{"compound": "Ti substituting for Si at the coincidence interface of C54 TiSi2(001) with N-terminated TiN(111)", "system": "most stable site, one antisite atom per 1.38 nm², matched at 7:19 surface cells, rotated by 4.2°, TiN strained by -3.1% and -3.6%, with a the shortest axis and c the longest", "method": "r2SCAN meta-GGA", "remark": "an idealized interface, with no sites tried inside the TiN", "shortest Ti-N distance from the antisite atom [Å]": 1.96, "shortest Ti-Si distance from the antisite atom [Å]": 2.67, "Bader charge of the Ti antisite atom [e]": 1.60, "Hirshfeld magnetic moment of the Ti antisite atom [μB]": 0.00, "Voronoi volume of the Ti antisite atom [Å³]": 13.4}